crystal & space group & theory & remark & energy relative to the ordered P-6m2 structure [meV per atom] \\
\hline
La$_2$S$_2$HF & Pmma & r2SCAN+SOC & doubtful: it includes the strain energy of another functional's geometry & 3.930 \\